First-principles data

Compound & Symmetry & Functional & Volume [Å³ per atom] \\
\hline
CrGaS3 & Cmc21 & r2SCAN+rVV10 & 19.3 \\
Tl$_2$Pb$_2$S$_3$ & C2/m & BEEF-vdW & 31.7 \\